Within DFT-PBEsol, a (110) surface slab of Zn₂NiPt (approximately 9 Å in thickness, {101}-oriented with respect to the parent tetragonal axes) is found to have a D(E) averaged from about 0.2 eV below to about 0.2 eV above E_F of 0.395 states/eV per atom.
MoRu [P-6m2] was studied in DFT-PBE, where its D(E) averaged from about 0.2 eV below to about 0.2 eV above E_F equals 0.925 states/eV per atom and its avg. Fermi velocity v_F equals 4.935 10⁵ m/s.
Within DFT-PBEsol, the (10-10) surface of SiC [P63/mmc] (9.9 Å film) is found to have a D(E) averaged from about 0.2 eV below to about 0.2 eV above E_F of 0.411 states/eV per atom.
The (112̄0) surface of NbTaC₂ [P6̄m2, No. 187] (7.6 Å slab) was studied in RPBE, where its D(E) averaged from about 0.2 eV below to about 0.2 eV above E_F equals 0.369 states/eV per atom.
Within DFT-PBEsol, the (112̄0) surface of NbTaN₂ [P6̄m2, No. 187] (5.9 Å slab) is found to have a D(E) averaged from about 0.2 eV below to about 0.2 eV above E_F of 0.615 states/eV per atom.
Within DFT-PBE, a (110) surface slab of tungsten (thickness: approx. 11 Å) is found to have a D(E) averaged from about 0.2 eV below to about 0.2 eV above E_F of 0.720 states/eV per atom.
Within DFT-PBE, the (11-20) surface of WMoN2 [P3m1] (7.3 Å film) is found to have a D(E) averaged from about 0.2 eV below to about 0.2 eV above E_F of 0.462 states/eV per atom.
Within DFT-PBE, the (1 0 0) surface of ThCr2Si2-type Ir₂YSi₂ (8.0 Å slab) (remark: doubtful) is found to have a D(E) averaged from about 0.2 eV below to about 0.2 eV above E_F of 0.574 states/eV per atom.
Within rev-vdW-DF2, the (010) surface of Ag2CuSn [P21/m] (9.1 Å film) is found to have a D(E) averaged from about 0.2 eV below to about 0.2 eV above E_F of 0.256 states/eV per atom.
Within PBE+D3(BJ), a two-dimensional structure of PTaC₂ [P3m1, No. 156] (1L) is found to have a D(E) averaged from about 0.2 eV below to about 0.2 eV above E_F of 0.265 states/eV per atom.
Within DFT-PBE, the (0 1 0) surface of PtIr [Pmmn, No. 59] (9.6 Å slab) is found to have a D(E) averaged from about 0.2 eV below to about 0.2 eV above E_F of 1.524 states/eV per atom.
The (1 0 0) surface of NbSiAs [P4/nmm, No. 129] (5.2 Å slab) was studied in DFT (LDA), where its D(E) averaged from about 0.2 eV below to about 0.2 eV above E_F equals 0.835 states/eV per atom.
The (1 0 0) surface of WTiGe₂Si₂ [C2, No. 5] (6.2 Å slab) was studied in DFT-PBEsol, where its D(E) averaged from about 0.2 eV below to about 0.2 eV above E_F equals 0.711 states/eV per atom.
Within DFT-PBEsol, TaTiC₂ [R3̄m, No. 166] is found to have a D(E) averaged from about 0.2 eV below to about 0.2 eV above E_F of 0.295 states/eV per atom and an avg. Fermi velocity v_F of 6.807 10⁵ m/s.
Within DFT-PBEsol, the (112̄0) surface of Sn₂CuAu [P6̄m2, No. 187] (10.8 Å slab) is found to have a D(E) averaged from about 0.2 eV below to about 0.2 eV above E_F of 0.410 states/eV per atom.
Within DFT-PBEsol, GeSiCSn [R3m, No. 160] is found to have a D(E) averaged from about 0.2 eV below to about 0.2 eV above E_F of 0.055 states/eV per atom.
Within optB86b-vdW, the (1 1 1) surface of Sn₂Ag [Fm3̄m, No. 225] (15.7 Å slab) (remark: doubtful) is found to have a D(E) averaged from about 0.2 eV below to about 0.2 eV above E_F of 0.597 states/eV per atom.
Within DFT-PBE, alpha-tantalum hemicarbide is found to have a D(E) averaged from about 0.2 eV below to about 0.2 eV above E_F of 0.239 states/eV per atom and an avg. Fermi velocity v_F of 4.060 10⁵ m/s.
Within DFT-r2SCAN, the (1 1 1) surface of fluorite-type cobalt disilicide (9.3 Å slab) is found to have a D(E) averaged from about 0.2 eV below to about 0.2 eV above E_F of 0.651 states/eV per atom.
Within DFT-PBEsol, the (110) surface of LuNiZnIn [F-43m] (9.1 Å film) (remark: doubtful) is found to have a D(E) averaged from about 0.2 eV below to about 0.2 eV above E_F of 0.647 states/eV per atom.
WNb [Cmmm] was studied in DFT-r2SCAN, where its D(E) averaged from about 0.2 eV below to about 0.2 eV above E_F equals 0.664 states/eV per atom and its avg. Fermi velocity v_F equals 7.102 10⁵ m/s.
A (111) film of Ru (about 11 Å thick, with Rh for the outermost Ru) was studied in DFT-r2SCAN, where its D(E) averaged from about 0.2 eV below to about 0.2 eV above E_F equals 1.216 states/eV per atom.
Within DFT-PBE, the (0 1 0) surface of TiZrSi₄ [Amm2, No. 38] (5.4 Å slab) is found to have a D(E) averaged from about 0.2 eV below to about 0.2 eV above E_F of 0.793 states/eV per atom.
Within DFT (LDA), the (0 1 0) surface of PdPtSi₂ [Pmc2₁, No. 26] (5.9 Å slab) is found to have a D(E) averaged from about 0.2 eV below to about 0.2 eV above E_F of 0.521 states/eV per atom.